hydroxylated monoclinic HfO2(-111), with 2.3 terminal OH and 2.3 bridging OH per nm², surface O atom (bonded to W of the adsorbate; accepting an H bond from O; 0.7 Å above the adsorbate-free surface's top heavy atom) beside the adsorbed product of the step O-H* + WCl5 → O-WCl4* + HCl, coverage 0.76 per nm² by r2SCAN+rVV10 (remark: the product may have lower forms) => bond length O-W (to the adsorbate) 1.70 Å, hydrogen-bond length from H to its acceptor (accepted from O) 1.69 Å